Relaxed structures from a DFT study of C on Si's site at the C core of the basal 90° Shockley partial in SiC (P63mc)

They can include metastable forms and reference structures, such as a clean host or a free molecule. Learned potentials proposed many of the starting structures, and made any amorphous part.

The defect in the dipole's cell (C449Si447), relaxed in r2SCAN with forces of up to 0.24 eV/Å left:
896
Lattice="19.5304 -20.1947 -1.4829 17.7455 20.1947 1.5496 0 0 12.3107" pbc="T T T"
C 7.04 -2.956 -0.115
Si 5.384 -2.213 -0.087
C 19.101 -17.969 -0.03
Si 20.896 -17.342 -0.027
C 15.688 -15.425 -0.013
C 20.98 -15.45 -0.005
Si 17.461 -14.801 -0.006
Si 22.772 -14.825 0.002
C 17.498 -12.908 0.015
C 22.812 -12.921 0.026
Si 15.735 -12.276 0.014
Si 21.04 -12.286 0.023
Si 26.388 -12.322 0.046
C 10.428 -10.412 0.021
C 15.735 -10.396 0.031
C 21.052 -10.391 0.041
Si 13.962 -9.778 0.03
Si 19.272 -9.76 0.04
C 8.648 -7.945 0.002
C 13.942 -7.9 0.047
Si 10.419 -7.349 0.034
C 31.815 -5.319 0.027
Si 6.947 -4.833 -0.047
Si 28.181 -4.577 0.036
C 33.74 -2.812 -0.006
C 28.171 -2.603 0.001
Si 31.97 -2.15 -0.022
C 26.399 -10.403 0.052
Si 24.619 -9.751 0.05
C 19.251 -7.864 0.058
C 24.616 -7.833 0.065
C 29.973 -7.829 0.051
Si 15.697 -7.258 0.056
Si 21.023 -7.231 0.065
Si 26.4 -7.18 0.066
C 10.409 -5.499 0.057
C 15.646 -5.375 0.08
C 20.969 -5.339 0.085
C 26.385 -5.258 0.08
Si 12.134 -4.811 0.076
Si 17.393 -4.727 0.086
Si 22.738 -4.693 0.094
C 12.071 -2.923 0.121
C 17.277 -2.835 0.11
C 22.621 -2.799 0.123
Si 10.301 -2.38 0.128
Si 15.48 -2.219 0.117
Si 20.793 -2.187 0.116
Si 26.226 -2.076 0.131
C 15.248 -0.334 0.144
C 20.575 -0.303 0.135
Si 18.767 0.323 0.124
Si 13.413 0.272 0.181
Si 24.046 0.37 0.193
C 25.841 -0.22 0.299
C 9.805 -0.525 0.393
C 8.203 -0.452 0.93
C 29.622 -0.195 1.303
C 4.453 -2.854 1.446
Si 7.87 -2.344 1.408
C 2.937 -0.312 1.42
Si 4.749 0.32 1.408
Si 31.413 0.385 1.426
Si 18.243 -17.332 1.511
C 23.649 -15.466 1.541
C 18.326 -15.441 1.531
Si 14.831 -14.776 1.529
Si 20.107 -14.811 1.537
C 14.855 -12.894 1.55
Si 13.09 -12.27 1.55
Si 7.769 -7.338 1.532
C 7.78 -5.479 1.512
C 31.001 -2.76 1.53
Si 2.722 -2.208 1.453
Si 34.674 -2.185 1.527
Si 29.21 -2.052 1.5
C 34.884 -0.291 1.491
Si 36.687 0.334 1.504
C 4.91 2.198 1.455
C 31.586 2.275 1.499
Si 6.743 2.75 1.46
Si 33.359 2.882 1.513
Si 28.165 3.021 1.525
C 6.813 4.659 1.494
C 28.177 4.87 1.54
Si 29.947 5.452 1.538
C 12.204 9.771 1.548
Si 10.428 10.433 1.542
Si 15.776 10.407 1.55
C 15.802 12.31 1.53
C 21.104 12.292 1.534
Si 17.588 12.934 1.527
Si 22.877 12.898 1.533
Si 12.243 12.972 1.528
C 17.65 14.828 1.507
C 22.92 14.779 1.511
Si 14.102 15.485 1.504
Si 19.441 15.458 1.502
C 19.564 17.356 1.474
Si 17.818 17.998 1.474
C 25.486 -12.95 1.577
C 20.15 -12.912 1.558
Si 18.381 -12.282 1.557
Si 23.711 -12.296 1.57
C 13.087 -10.404 1.565
C 18.388 -10.394 1.575
C 23.725 -10.391 1.585
Si 11.312 -9.803 1.562
Si 16.613 -9.764 1.574
Si 21.942 -9.755 1.584
Si 27.291 -9.751 1.594
C 11.302 -7.941 1.571
C 16.589 -7.875 1.592
C 21.929 -7.851 1.601
C 27.296 -7.822 1.601
Si 13.054 -7.294 1.586
Si 18.352 -7.242 1.6
Si 23.708 -7.211 1.607
Si 29.08 -7.173 1.589
C 13.018 -5.42 1.61
C 18.296 -5.355 1.621
C 23.667 -5.311 1.626
C 29.094 -5.238 1.577
Si 9.536 -4.889 1.589
Si 14.752 -4.751 1.621
Si 20.054 -4.714 1.628
Si 30.926 -4.661 1.563
Si 25.447 -4.647 1.63
C 9.539 -3.042 1.648
Si 18.125 -2.201 1.65
C 10.501 2.074 1.645
C 15.934 2.201 1.642
C 21.247 2.231 1.643
C 26.429 2.39 1.637
Si 12.296 2.761 1.638
Si 17.697 2.837 1.635
Si 22.985 2.878 1.643
C 12.229 4.663 1.6
C 17.612 4.726 1.608
C 22.919 4.763 1.609
Si 8.619 5.268 1.559
Si 14.014 5.327 1.599
Si 19.377 5.366 1.605
Si 24.662 5.434 1.594
C 8.632 7.205 1.554
C 13.988 7.235 1.576
C 19.338 7.26 1.581
C 24.642 7.304 1.576
C 29.953 7.321 1.558
Si 12.198 7.855 1.566
Si 17.557 7.88 1.576
Si 22.868 7.899 1.578
Si 28.178 7.924 1.561
C 17.551 9.773 1.556
C 22.857 9.772 1.561
Si 21.091 10.403 1.555
Si 26.397 10.386 1.563
C 14.648 -2.859 1.651
C 19.935 -2.821 1.652
C 25.352 -2.746 1.667
Si 12.862 -2.261 1.666
Si 23.487 -2.157 1.667
C 12.549 -0.383 1.741
C 17.917 -0.316 1.663
C 23.218 -0.278 1.718
Si 16.101 0.308 1.672
Si 21.417 0.339 1.678
Si 10.672 0.179 1.851
Si 26.623 0.545 1.881
Si 7.448 0.232 2.75
Si 28.833 0.548 2.806
C 5.602 -0.346 2.906
C 19.1 -17.969 3.049
Si 6.936 -4.837 3.034
C 7.009 -2.959 2.975
Si 5.33 -2.244 2.985
C 32.24 -0.263 2.978
Si 2.072 0.325 2.972
Si 34.038 0.349 3.025
C 7.669 2.113 2.977
C 2.232 2.216 2.994
C 29.007 2.395 3.042
Si 4.038 2.837 2.998
Si 30.766 2.943 3.045
Si 5.924 5.328 3.039
C 14.979 14.841 3.046
C 20.297 14.817 3.045
Si 22.08 15.436 3.038
Si 16.782 15.467 3.042
C 16.901 17.365 3.017
Si 20.895 -17.343 3.054
C 15.688 -15.425 3.065
C 20.981 -15.45 3.074
Si 17.461 -14.801 3.072
Si 22.772 -14.823 3.083
C 17.498 -12.908 3.092
C 22.813 -12.919 3.105
Si 15.735 -12.275 3.092
Si 21.04 -12.285 3.102
Si 26.387 -12.318 3.125
C 10.427 -10.412 3.098
C 15.735 -10.396 3.109
C 21.051 -10.391 3.119
C 26.398 -10.4 3.13
Si 13.962 -9.777 3.107
Si 19.272 -9.76 3.118
Si 24.619 -9.749 3.128
C 8.648 -7.943 3.077
C 13.941 -7.899 3.123
C 19.251 -7.863 3.136
C 24.616 -7.832 3.142
C 29.973 -7.828 3.129
Si 10.419 -7.346 3.106
Si 15.697 -7.258 3.133
Si 21.023 -7.231 3.143
Si 26.4 -7.18 3.144
C 10.409 -5.494 3.124
C 31.815 -5.318 3.105
Si 28.181 -4.577 3.114
C 33.74 -2.812 3.072
C 28.171 -2.603 3.079
Si 31.97 -2.151 3.056
C 34.205 2.239 3.051
Si 9.54 2.689 3.136
C 9.522 4.62 3.117
C 14.931 4.708 3.144
C 20.274 4.739 3.148
C 25.544 4.834 3.134
C 30.811 4.817 3.072
Si 11.316 5.291 3.13
Si 16.706 5.353 3.141
Si 22.029 5.384 3.143
Si 27.299 5.468 3.09
C 11.307 7.214 3.109
C 16.669 7.252 3.118
C 21.995 7.271 3.12
C 27.293 7.329 3.098
Si 9.528 7.858 3.093
Si 14.882 7.871 3.112
Si 20.219 7.887 3.117
Si 25.519 7.917 3.11
C 9.535 9.783 3.082
C 14.882 9.771 3.091
C 20.208 9.772 3.097
C 25.511 9.778 3.103
Si 13.104 10.413 3.085
Si 18.439 10.406 3.091
Si 23.739 10.393 3.096
C 13.128 12.326 3.069
C 18.461 12.303 3.07
C 23.742 12.268 3.077
Si 14.921 12.944 3.065
Si 20.238 12.925 3.068
C 15.645 -5.375 3.156
C 20.969 -5.339 3.163
C 26.385 -5.258 3.158
Si 12.139 -4.816 3.152
Si 17.393 -4.727 3.163
Si 22.739 -4.693 3.171
C 12.082 -2.933 3.197
C 17.277 -2.835 3.186
C 22.621 -2.799 3.201
Si 10.32 -2.398 3.217
Si 15.479 -2.219 3.192
Si 20.793 -2.187 3.193
Si 26.226 -2.076 3.209
C 15.246 -0.335 3.216
C 20.575 -0.303 3.212
Si 18.768 0.323 3.2
C 13.239 2.167 3.188
C 18.603 2.216 3.178
C 23.865 2.261 3.189
Si 15.015 2.815 3.175
Si 20.355 2.852 3.176
Si 25.568 2.972 3.174
Si 13.413 0.274 3.255
Si 24.046 0.37 3.271
C 25.841 -0.22 3.377
C 9.888 -0.566 3.493
C 8.311 -0.558 4.134
C 29.623 -0.195 4.381
C 4.439 -2.869 4.532
Si 7.892 -2.386 4.505
Si 2.716 -2.21 4.536
C 2.928 -0.314 4.503
Si 4.748 0.302 4.469
Si 31.413 0.385 4.504
C 4.93 2.191 4.521
Si 6.769 2.777 4.527
C 18.01 19.893 4.526
Si 18.243 -17.333 4.59
C 23.654 -15.469 4.617
C 18.327 -15.441 4.609
Si 14.831 -14.776 4.607
Si 20.108 -14.811 4.616
C 14.855 -12.893 4.627
C 20.15 -12.913 4.636
Si 13.09 -12.27 4.627
Si 18.382 -12.282 4.635
Si 23.711 -12.294 4.649
C 13.086 -10.404 4.642
Si 11.312 -9.802 4.638
C 11.301 -7.939 4.645
Si 7.767 -7.341 4.61
C 7.78 -5.484 4.589
Si 30.927 -4.661 4.641
C 31.002 -2.76 4.608
Si 34.674 -2.185 4.605
Si 29.211 -2.052 4.578
C 34.884 -0.291 4.57
Si 36.686 0.334 4.585
C 31.586 2.274 4.577
Si 33.359 2.882 4.592
Si 28.165 3.021 4.602
C 6.815 4.68 4.576
C 28.177 4.87 4.617
Si 8.624 5.285 4.639
Si 29.946 5.452 4.616
C 8.634 7.216 4.632
C 29.952 7.321 4.635
Si 12.202 7.861 4.645
Si 28.178 7.924 4.638
C 12.205 9.775 4.627
C 17.551 9.772 4.633
C 22.857 9.772 4.638
Si 10.429 10.435 4.621
Si 15.776 10.407 4.627
Si 21.09 10.402 4.632
Si 26.397 10.387 4.639
C 15.802 12.31 4.607
C 21.102 12.289 4.611
Si 17.587 12.934 4.605
Si 22.873 12.896 4.611
Si 12.243 12.972 4.605
C 17.649 14.827 4.584
C 22.911 14.775 4.587
Si 14.102 15.484 4.581
Si 19.44 15.456 4.58
C 19.563 17.354 4.55
Si 17.816 17.997 4.551
C 25.486 -12.946 4.658
C 18.388 -10.394 4.652
C 23.725 -10.39 4.663
Si 16.613 -9.764 4.652
Si 21.942 -9.755 4.662
Si 27.29 -9.751 4.673
C 16.589 -7.875 4.669
C 21.928 -7.851 4.679
C 27.296 -7.822 4.68
Si 13.054 -7.297 4.663
Si 18.352 -7.243 4.677
Si 23.707 -7.211 4.685
Si 29.08 -7.173 4.667
C 13.02 -5.424 4.687
C 18.296 -5.355 4.698
C 23.666 -5.311 4.704
C 29.094 -5.238 4.655
Si 9.544 -4.91 4.668
Si 14.754 -4.753 4.698
Si 20.055 -4.714 4.706
Si 25.447 -4.647 4.708
C 9.56 -3.08 4.726
C 14.654 -2.86 4.728
C 19.935 -2.821 4.729
C 25.352 -2.747 4.745
Si 12.869 -2.262 4.745
Si 18.126 -2.201 4.726
Si 23.487 -2.157 4.745
C 17.918 -0.316 4.739
Si 16.102 0.308 4.747
C 10.506 2.085 4.715
C 15.935 2.201 4.719
C 21.247 2.23 4.721
C 26.429 2.39 4.715
Si 12.301 2.766 4.715
Si 17.698 2.837 4.712
Si 22.985 2.878 4.721
C 12.234 4.67 4.677
C 17.612 4.726 4.685
C 22.919 4.763 4.686
Si 14.018 5.33 4.677
Si 19.377 5.366 4.682
Si 24.662 5.434 4.672
C 13.99 7.238 4.654
C 19.338 7.26 4.659
C 24.642 7.304 4.653
Si 17.557 7.88 4.654
Si 22.868 7.899 4.655
C 12.574 -0.38 4.822
C 23.218 -0.278 4.796
Si 21.417 0.339 4.756
Si 10.704 0.184 4.938
Si 26.623 0.545 4.959
Si 7.492 0.214 5.805
Si 28.833 0.548 5.884
C 5.622 -0.354 5.968
C 7.682 2.11 6.044
C 19.103 -17.969 6.127
Si 20.899 -17.345 6.13
C 15.687 -15.424 6.142
Si 17.46 -14.801 6.15
Si 6.939 -4.843 6.117
C 7.019 -2.971 6.062
Si 5.341 -2.249 6.058
Si 31.971 -2.151 6.134
C 32.241 -0.263 6.057
Si 2.076 0.324 6.053
Si 34.04 0.349 6.104
C 2.239 2.215 6.07
C 34.205 2.239 6.129
C 29.007 2.395 6.12
Si 4.052 2.83 6.068
Si 30.766 2.944 6.123
C 30.81 4.817 6.15
Si 5.927 5.334 6.119
C 13.128 12.327 6.147
C 18.459 12.302 6.148
Si 14.921 12.944 6.143
Si 20.236 12.922 6.146
C 14.979 14.841 6.124
C 20.292 14.812 6.124
Si 22.073 15.428 6.12
Si 16.783 15.466 6.12
C 16.901 17.365 6.096
C 20.982 -15.451 6.151
Si 22.775 -14.826 6.159
C 17.498 -12.908 6.17
C 22.814 -12.922 6.182
Si 15.735 -12.276 6.169
Si 21.041 -12.286 6.179
Si 26.388 -12.322 6.206
C 10.428 -10.412 6.175
C 15.736 -10.397 6.186
C 21.052 -10.391 6.196
C 26.398 -10.402 6.21
Si 13.962 -9.779 6.185
Si 19.272 -9.76 6.196
Si 24.619 -9.75 6.206
C 8.648 -7.946 6.155
C 13.942 -7.901 6.2
C 19.251 -7.864 6.214
C 24.616 -7.833 6.22
C 29.974 -7.828 6.207
Si 10.421 -7.353 6.185
Si 15.697 -7.259 6.21
Si 21.023 -7.231 6.22
Si 26.4 -7.18 6.222
C 10.414 -5.505 6.205
C 15.647 -5.376 6.233
C 20.969 -5.339 6.241
C 26.385 -5.258 6.236
C 31.815 -5.318 6.183
Si 12.142 -4.82 6.23
Si 17.394 -4.728 6.24
Si 22.738 -4.693 6.249
Si 28.181 -4.577 6.192
C 33.741 -2.811 6.151
C 28.171 -2.603 6.157
Si 9.545 2.689 6.21
C 9.526 4.624 6.193
C 14.933 4.709 6.222
C 20.273 4.739 6.226
C 25.544 4.834 6.212
Si 11.318 5.294 6.207
Si 16.707 5.353 6.219
Si 22.028 5.384 6.221
Si 27.299 5.468 6.167
C 11.309 7.218 6.186
C 16.67 7.252 6.196
C 21.995 7.271 6.198
C 27.293 7.329 6.175
Si 9.53 7.862 6.172
Si 14.883 7.871 6.19
Si 20.219 7.886 6.195
Si 25.519 7.917 6.188
C 9.536 9.785 6.161
C 14.882 9.771 6.17
C 20.208 9.771 6.175
C 25.511 9.778 6.18
Si 13.104 10.414 6.164
Si 18.438 10.405 6.169
Si 23.738 10.392 6.174
C 23.74 12.266 6.155
C 12.09 -2.937 6.273
C 17.281 -2.836 6.263
C 22.621 -2.799 6.279
Si 10.329 -2.405 6.292
Si 15.486 -2.22 6.269
Si 20.793 -2.187 6.271
Si 26.226 -2.075 6.287
C 15.257 -0.335 6.294
C 20.574 -0.303 6.29
Si 13.432 0.274 6.335
Si 18.766 0.323 6.278
Si 24.046 0.37 6.349
C 13.243 2.168 6.266
C 18.602 2.215 6.256
C 23.865 2.261 6.266
Si 15.016 2.816 6.254
Si 20.354 2.852 6.254
Si 25.568 2.972 6.251
C 25.841 -0.22 6.455
C 9.911 -0.571 6.561
C 8.333 -0.55 7.206
C 29.622 -0.195 7.458
Si 4.774 0.296 7.544
C 4.447 -2.867 7.611
Si 7.904 -2.375 7.59
Si 2.723 -2.209 7.614
C 2.945 -0.314 7.582
C 34.887 -0.291 7.65
Si 31.413 0.386 7.581
C 4.938 2.186 7.596
Si 6.777 2.767 7.6
C 19.56 17.353 7.632
Si 17.816 17.997 7.631
C 18.011 19.893 7.608
Si 18.243 -17.332 7.666
C 23.655 -15.474 7.694
C 18.326 -15.441 7.686
Si 14.831 -14.776 7.684
Si 20.108 -14.811 7.692
C 25.49 -12.962 7.74
C 14.856 -12.894 7.705
C 20.15 -12.913 7.713
Si 13.09 -12.271 7.705
Si 18.381 -12.282 7.712
Si 23.714 -12.301 7.727
C 13.087 -10.405 7.72
C 18.388 -10.394 7.73
C 23.727 -10.394 7.741
Si 11.313 -9.805 7.717
Si 16.613 -9.764 7.73
Si 21.943 -9.757 7.739
C 11.303 -7.944 7.725
C 16.588 -7.875 7.748
Si 7.768 -7.344 7.689
Si 13.055 -7.3 7.74
Si 29.08 -7.174 7.745
C 7.783 -5.489 7.67
C 29.094 -5.238 7.732
Si 9.546 -4.913 7.746
Si 30.926 -4.661 7.719
C 31.002 -2.76 7.686
Si 34.675 -2.185 7.685
Si 29.21 -2.052 7.656
Si 36.693 0.334 7.666
C 31.585 2.275 7.654
Si 33.359 2.882 7.669
Si 28.165 3.021 7.68
C 6.819 4.673 7.653
C 28.177 4.87 7.695
Si 8.626 5.283 7.715
Si 24.662 5.434 7.75
Si 29.947 5.452 7.694
C 8.635 7.215 7.709
C 13.99 7.237 7.732
C 19.338 7.26 7.737
C 24.642 7.304 7.731
C 29.953 7.321 7.713
Si 12.202 7.861 7.724
Si 17.557 7.88 7.732
Si 22.868 7.898 7.733
Si 28.178 7.924 7.715
C 12.206 9.775 7.705
C 17.55 9.772 7.712
C 22.857 9.771 7.716
Si 10.429 10.434 7.7
Si 15.776 10.407 7.706
Si 21.089 10.401 7.71
Si 26.397 10.385 7.717
C 15.801 12.31 7.686
C 21.101 12.288 7.689
Si 17.586 12.933 7.683
Si 22.873 12.894 7.69
Si 12.243 12.972 7.684
C 17.648 14.827 7.663
C 22.912 14.771 7.667
Si 14.103 15.485 7.66
Si 19.439 15.455 7.659
Si 27.291 -9.752 7.751
C 21.929 -7.852 7.756
C 27.297 -7.822 7.757
Si 18.352 -7.243 7.755
Si 23.708 -7.211 7.762
C 13.024 -5.429 7.763
C 18.296 -5.355 7.776
C 23.666 -5.312 7.782
Si 14.756 -4.754 7.776
Si 20.054 -4.714 7.784
Si 25.446 -4.647 7.786
C 9.569 -3.084 7.803
C 14.661 -2.863 7.804
C 19.935 -2.821 7.807
C 25.352 -2.746 7.823
Si 12.88 -2.266 7.82
Si 18.125 -2.202 7.805
Si 23.487 -2.157 7.822
C 17.918 -0.317 7.819
Si 16.103 0.307 7.828
Si 21.416 0.339 7.834
C 10.51 2.078 7.79
C 15.934 2.2 7.799
C 21.247 2.23 7.798
C 26.429 2.39 7.793
Si 12.3 2.765 7.792
Si 17.697 2.837 7.791
Si 22.985 2.878 7.799
C 12.235 4.669 7.754
C 17.612 4.726 7.764
C 22.919 4.763 7.764
Si 14.018 5.329 7.755
Si 19.377 5.366 7.76
C 12.592 -0.383 7.894
C 23.218 -0.278 7.874
Si 10.73 0.17 8.006
Si 26.623 0.545 8.036
Si 7.522 0.216 8.89
Si 28.833 0.548 8.961
C 7.021 -2.975 9.14
Si 5.354 -2.243 9.136
C 5.652 -0.351 9.057
C 32.24 -0.263 9.134
Si 2.1 0.323 9.136
C 7.686 2.103 9.125
C 2.241 2.214 9.147
Si 4.051 2.826 9.14
C 19.102 -17.968 9.203
Si 20.898 -17.343 9.205
C 20.981 -15.45 9.227
C 15.687 -15.424 9.22
Si 17.46 -14.801 9.227
Si 22.773 -14.827 9.234
C 17.498 -12.908 9.247
Si 15.735 -12.275 9.247
C 8.649 -7.948 9.234
Si 6.942 -4.841 9.195
C 33.74 -2.812 9.228
C 28.171 -2.603 9.234
Si 31.97 -2.15 9.211
Si 34.039 0.349 9.181
C 34.205 2.24 9.206
C 29.007 2.395 9.197
Si 30.766 2.944 9.2
C 30.81 4.817 9.227
Si 5.934 5.309 9.202
Si 27.299 5.468 9.245
C 9.536 9.782 9.24
C 14.882 9.771 9.248
Si 13.104 10.413 9.243
Si 18.439 10.406 9.247
C 13.128 12.326 9.226
C 18.46 12.302 9.226
C 23.74 12.266 9.234
Si 14.922 12.944 9.222
Si 20.237 12.923 9.224
C 14.98 14.841 9.202
C 20.294 14.813 9.202
Si 22.077 15.43 9.199
Si 16.783 15.467 9.199
C 16.903 17.365 9.176
C 22.813 -12.923 9.259
Si 21.04 -12.286 9.256
Si 26.389 -12.324 9.282
C 10.428 -10.413 9.253
C 15.735 -10.396 9.264
C 21.052 -10.392 9.274
C 26.399 -10.404 9.286
Si 13.962 -9.778 9.263
Si 19.272 -9.76 9.273
Si 24.62 -9.752 9.284
C 13.941 -7.9 9.28
C 19.251 -7.864 9.291
C 24.617 -7.834 9.298
C 29.974 -7.829 9.285
Si 10.422 -7.354 9.264
Si 15.696 -7.259 9.289
Si 21.023 -7.232 9.298
Si 26.4 -7.18 9.299
C 10.418 -5.507 9.283
C 15.645 -5.376 9.313
C 20.969 -5.34 9.319
C 26.385 -5.258 9.313
C 31.815 -5.319 9.261
Si 12.149 -4.826 9.307
Si 17.393 -4.728 9.319
Si 22.738 -4.694 9.327
Si 28.181 -4.577 9.269
C 12.111 -2.951 9.348
C 17.278 -2.836 9.343
Si 15.482 -2.221 9.35
Si 20.793 -2.187 9.349
C 13.237 2.165 9.346
C 18.602 2.215 9.334
C 23.865 2.261 9.344
Si 9.541 2.685 9.283
Si 15.013 2.814 9.333
Si 20.354 2.852 9.332
Si 25.568 2.972 9.329
C 9.525 4.619 9.268
C 14.93 4.707 9.301
C 20.273 4.739 9.304
C 25.544 4.834 9.29
Si 11.316 5.29 9.284
Si 16.705 5.352 9.298
Si 22.029 5.384 9.299
C 11.308 7.214 9.263
C 16.669 7.251 9.275
C 21.995 7.27 9.275
C 27.294 7.329 9.253
Si 9.528 7.856 9.251
Si 14.882 7.87 9.269
Si 20.219 7.886 9.273
Si 25.519 7.916 9.265
C 20.208 9.771 9.253
C 25.511 9.777 9.258
Si 23.738 10.392 9.252
C 22.621 -2.799 9.356
Si 10.357 -2.425 9.362
Si 26.226 -2.075 9.364
C 15.253 -0.336 9.377
C 20.574 -0.303 9.368
Si 13.421 0.272 9.417
Si 18.767 0.323 9.357
Si 24.046 0.37 9.426
C 25.841 -0.22 9.532
C 9.96 -0.601 9.599
C 8.46 -0.642 10.124
C 29.622 -0.195 10.536
Si 7.934 -2.342 10.644
Si 4.83 0.312 10.635
Si 18.243 -17.332 10.743
C 7.786 -5.488 10.746
C 4.464 -2.842 10.698
Si 2.733 -2.204 10.696
Si 29.21 -2.052 10.733
C 2.982 -0.311 10.678
C 34.885 -0.291 10.724
Si 36.689 0.335 10.739
Si 31.412 0.386 10.658
C 4.927 2.188 10.671
C 31.585 2.275 10.732
Si 6.766 2.695 10.687
Si 33.359 2.882 10.746
C 6.825 4.626 10.748
C 17.651 14.828 10.741
C 22.913 14.774 10.747
Si 14.102 15.484 10.737
Si 19.443 15.458 10.738
C 19.569 17.357 10.713
Si 17.822 17.998 10.711
C 18.026 19.893 10.69
C 23.652 -15.471 10.77
C 18.326 -15.441 10.763
Si 14.831 -14.776 10.762
Si 20.107 -14.811 10.769
C 25.487 -12.957 10.811
C 14.855 -12.894 10.783
C 20.149 -12.913 10.791
Si 13.09 -12.27 10.783
Si 18.381 -12.282 10.79
Si 23.712 -12.299 10.803
C 13.087 -10.404 10.798
C 18.388 -10.394 10.808
C 23.726 -10.393 10.818
Si 11.312 -9.803 10.796
Si 16.613 -9.764 10.807
Si 21.943 -9.756 10.817
Si 27.291 -9.753 10.828
C 11.301 -7.941 10.806
C 16.588 -7.875 10.826
C 21.929 -7.852 10.834
C 27.297 -7.823 10.835
Si 7.769 -7.343 10.766
Si 13.054 -7.297 10.822
Si 18.352 -7.243 10.833
Si 23.708 -7.211 10.84
Si 29.08 -7.174 10.822
C 13.02 -5.425 10.848
C 29.094 -5.238 10.81
Si 9.55 -4.912 10.823
Si 30.926 -4.661 10.796
C 31.001 -2.76 10.763
Si 34.674 -2.185 10.76
Si 28.165 3.021 10.758
C 12.227 4.661 10.833
C 17.611 4.726 10.841
C 22.919 4.763 10.842
C 28.177 4.87 10.773
Si 8.621 5.26 10.795
Si 14.013 5.325 10.834
Si 19.377 5.366 10.838
Si 24.662 5.434 10.828
Si 29.947 5.452 10.771
C 8.633 7.201 10.789
C 13.987 7.234 10.81
C 19.338 7.26 10.815
C 24.642 7.304 10.809
C 29.953 7.321 10.791
Si 12.199 7.854 10.802
Si 17.557 7.88 10.81
Si 22.868 7.898 10.811
Si 28.179 7.924 10.794
C 12.205 9.771 10.784
C 17.551 9.772 10.79
C 22.857 9.771 10.794
Si 10.429 10.432 10.777
Si 15.777 10.407 10.783
Si 21.09 10.402 10.788
Si 26.397 10.385 10.795
C 15.803 12.31 10.763
C 21.102 12.289 10.767
Si 17.588 12.934 10.761
Si 22.873 12.896 10.768
Si 12.243 12.972 10.762
C 18.296 -5.355 10.854
C 23.666 -5.312 10.859
Si 14.753 -4.753 10.856
Si 20.054 -4.714 10.862
Si 25.446 -4.647 10.863
C 9.58 -3.091 10.875
C 14.653 -2.861 10.888
C 19.934 -2.821 10.885
C 25.352 -2.747 10.9
Si 12.868 -2.262 10.902
Si 18.125 -2.202 10.884
Si 23.487 -2.157 10.9
C 17.917 -0.316 10.897
Si 16.102 0.307 10.907
Si 21.417 0.339 10.912
C 10.487 2.07 10.863
C 15.934 2.2 10.876
C 21.247 2.23 10.876
C 26.429 2.39 10.87
Si 12.289 2.758 10.871
Si 17.697 2.836 10.868
Si 22.985 2.878 10.876
C 12.566 -0.383 10.982
C 23.218 -0.278 10.951
Si 10.667 0.179 11.08
Si 26.623 0.545 11.114
Si 28.833 0.548 12.039
C 5.776 -0.257 12.192
C 32.24 -0.263 12.211
Si 2.082 0.327 12.202
C 7.586 1.881 12.235
C 2.236 2.217 12.223
Si 4.045 2.831 12.22
C 7.286 0.305 12.309
Si 34.038 0.349 12.257
C 34.204 2.239 12.283
C 29.007 2.395 12.275
Si 30.766 2.944 12.278
C 30.811 4.817 12.305
Si 5.928 5.318 12.269
Si 27.299 5.468 12.323
C 11.3 7.201 12.342
C 27.294 7.329 12.331
Si 9.526 7.853 12.326
Si 14.881 7.87 12.346
Si 25.519 7.916 12.343
C 9.535 9.78 12.316
C 14.882 9.77 12.325
C 20.208 9.771 12.331
C 25.511 9.777 12.336
Si 13.104 10.412 12.319
Si 18.44 10.407 12.324
Si 23.738 10.392 12.33
C 13.128 12.326 12.303
C 18.462 12.304 12.303
C 23.741 12.266 12.311
Si 14.922 12.944 12.299
Si 20.24 12.927 12.302
C 14.979 14.841 12.279
C 20.3 14.819 12.281
Si 22.085 15.441 12.28
Si 16.783 15.467 12.276
C 16.902 17.365 12.252
C 13.236 2.165 12.422
C 18.603 2.215 12.411
C 23.865 2.261 12.422
Si 9.511 2.604 12.378
Si 15.012 2.814 12.409
Si 20.355 2.852 12.409
Si 25.568 2.972 12.407
C 9.497 4.572 12.351
C 14.93 4.706 12.378
C 20.274 4.739 12.382
C 25.544 4.834 12.368
Si 11.303 5.267 12.363
Si 16.705 5.352 12.375
Si 22.029 5.384 12.376
C 16.669 7.251 12.352
C 21.995 7.271 12.353
Si 20.219 7.886 12.35
C 18.015 19.894 13.759
